WC+U gives VCuCl2F (C2/m, #12) a maximum site-projected spin moment of 2.322 μB.

rigid-ion Morse (force field) predicts that GeSi2O6 (C222) (at 3 GPa) has an average volume per atom of 15 Å^3/atom.

revPBE predicts that IrCo3GeSi3 (R3, #146) (at 7.5 GPa) has a computed bandgap of 0.0 eV.

WC predicts that VFe2Al (Fm-3m) (-1% biaxial strain in the (110) plane) has a strain energy of 4.535 meV per atom and a ⟨σ∥⟩ (tension positive) of -5.657 GPa.

B3LYP predicts that KCaCO3F (P-6m2, #187) has a computed bandgap of 6.3 eV.

LDA gives LiBiO3 (R3c, #161) (remark: without LO-TO splitting) a highest Γ-point phonon frequency of 592 cm-1.

PBEsol gives NbCo2 (Fd-3m) (remark: without LO-TO splitting) a highest Γ-point phonon frequency of 367 cm-1.

RPBE predicts that NiS (Fm-3m, #225) (remark: doubtful: it includes the strain energy of another functional's geometry) has a heat of formation of -0.1 eV/atom. In experiments on NiS (α), the formation enthalpy is -82 kJ/mol.

PBEsol gives hexagonal FeSe an average DOS within approximately ±0.2 eV of the Fermi level of 1.122 states/eV per atom, a Fermi velocity averaged over the Fermi surface of 2.966 10⁵ m/s, a spin polarization P close to the Fermi level of -43.75 % and a maximum site-projected spin moment of 2.279 μB.

PBEsol gives SnSiC2 (P-4m2, #115) (+1% biaxial strain in the (100) plane, other dimensions held) a lowest zone-center optical phonon frequency (negative if imaginary) of 228.7 cm-1, a relative permittivity εr (electronic contribution, averaged over directions) of 8.629 and a static refractive index n(0) averaged over directions of 2.938.

rev-vdW-DF2 gives WCrSe4 (P-6m2, #187) (+1.5% shear strain between [1-100] and [0001]) a computed bandgap of 0.3 eV.

rev-vdW-DF2 gives diamond (C) a relative total energy (P63/mmc phase taken as zero) of 41.44 meV per atom.

PBE predicts that half-Heusler IrMnSb (+1.5% biaxial strain in the (111) plane) has a computed bandgap of 0.0 eV.

mBJ gives MgZnGe2O6 (R3) a reciprocal of the direction-averaged inverse hole effective mass of 2.259 m0.

HSE06 predicts that CdGa2S4 (Fd-3m, #227) has a computed smallest direct gap of 2.757 eV. As measured, CdGa2S4 (thiogallate, I-4) has a smallest direct gap of 3.25 eV (300 K, forbidden transition, optical).

PBEsol predicts that BaSrZr2O6 (Pmm2, #25) (-1.5% uniaxial strain along [001]) (remark: doubtful) has a maximum first-shell bond length around oxygen of 2.105 Å.